Computed values

## Ir-Pt-Pd compound IrPt2Pd (P4/mmm, #123)
hybrid DFT (HSE06) results
remark: without LO-TO splitting
maximum zone-center phonon frequency (no LO-TO splitting): 206 cm⁻¹